DFT results

With HSE06, we obtain for the Sc_Al–V_Al pair in aluminum nitride (charge 0, spin 3/2, about Cs symmetry, nucleus: N with 2 Al at 1.83 Å and 1 Sc at 2.00 Å, 3.23 Å from the atom with the most spin) a ¹⁴N principal hyperfine coupling constant (smallest in magnitude) of 3.79 MHz, a ¹⁴N A-tensor eigenvalue of intermediate magnitude of 3.88 MHz, a ¹⁴N HFC tensor principal value of greatest magnitude of 23.3 MHz and a core spin-polarisation contribution to the ¹⁴N Fermi contact term of -6.78 MHz.